First-principles data

Within optB88-vdW//rev-vdW-DF2, the reaction cyclo[C(CH2CH3)(SiCl2)CHCHCHCH]* → cyclo[C(CH2CH3)(SiCl)CHCHCHCH]* + Cl* on Ni/Si-terminated NiSi(010) (axes b < a < c) (remark: not checked against measurements) is found to have a reaction energy with each species adsorbed separately of -0.12 eV.